Task: estimate the RPBE ΔSCF on r2SCAN+rVV10 geometries result for a surface Ru atom (bonded to H and 9 Ru, and to B of the adsorbate; 1.2 Å below the adsorbate-free surface's top heavy atom; one of 2 alike) beside reacted BH3 (split into BH2 (on O and Ru) and H (on Ru)) on Ru(0001) slab with an ordered (2×2) overlayer of O adatoms in threefold hcp positions (¼ monolayer) (surface concentration Γ = 0.99 nm⁻²) (remark: its lab check passed, but had no case like this; other products may be lower).
Answer: Ru 3d5/2 XPS peak position on a Fermi-referenced binding-energy scale calibrated with one measured line 279.75 eV and Ru 3d5/2 binding energy shift relative to the substrate peak -0.25 eV